Calculated properties

crystal, symmetry, system, theory, volume [Å³ per atom]
V-Ru compound V5Ru3, "P4/mmm, tetragonal", +1.5% biaxial strain parallel to (001), DFT (PBEsol), 13.2